Simulation summary

At the CCSD(T)//PBE0-D3(BJ) level, the gas-phase reaction HfCl3(NEtMe) → HfHCl3 + MeN=CHMe (remark: not checked against measurements) shows a ΔH(298 K) of reaction of 217.1 kJ/mol.

According to harmonic transition-state theory on optB88-vdW//rev-vdW-DF2, the dissociation of adsorbed CH2NH into adsorbed CHNH and H on Ni(111) (remark: the same calculation in rev-vdW-DF2 missed its lab check on barriers) has a lg(k_fwd/s⁻¹) at 200 °C of 10.7, a lg(k_fwd/s⁻¹) at 300 °C of 11.1, a lg(k_fwd/s⁻¹) at 400 °C of 11.5, a base-10 logarithm of the per-site reverse rate constant in s⁻¹ at 300 °C and unit coverages of 7.2 and a log10 γ at 300 °C, γ = reaction probability per gas-surface collision of 0.0.